Cd5Se2Te3 (space group Cm, no. 8) by r2SCAN+D4 -> directionally averaged hole effective mass (harmonic mean) 0.217 m0
PtSnSe4 (space group P-3m1, no. 164) by r2SCAN+rVV10 (remark: doubtful: it relaxed to a cell whose proportions differ from the given one's by over 8%) -> V/N 23.9 Å³ per atom